DFT results

Formula  Case  Method  Remark  Adsorbate-modified work function [eV]
Ru(0001), with a full layer of H in fcc hollows  adsorbed atomic N, coverage 0.99 per nm²  r2SCAN on r2SCAN+rVV10 geometries  at best metastable, as a reacted form is lower; a bond of the surface opens  5.14
(110) surface of molybdenum with a 2×1 superstructure of oxygen in threefold hollows at half-monolayer coverage  reacted HfCp2Me2 (split into C11H13Hf (on O) and CH3 (on Mo)), adsorbate coverage of 0.89 per nm²  r2SCAN on r2SCAN+rVV10 geometries  other products may be lower  3.84
TiN(111) with a complete O monolayer at the would-be N positions and 1/3 ML of H bound to O  intact adsorbed OH, adsorbate coverage of 1.08 per nm²  r2SCAN on r2SCAN+rVV10 geometries  an idealized termination; at best metastable, as a reacted form is lower; a bond of the surface opens  3.20
Ir(111)-(2×2) with 0.25 ML of O in fcc sites  intact adsorbed pyrrole, adsorbate coverage of 0.98 per nm²  r2SCAN on r2SCAN+rVV10 geometries  a bond of the surface opens  4.62
clean RuAl(110)  intact adsorbed H2O2, adsorbate coverage of 1.00 per nm²  r2SCAN on r2SCAN+rVV10 geometries  at best metastable, as a reacted form is lower  4.77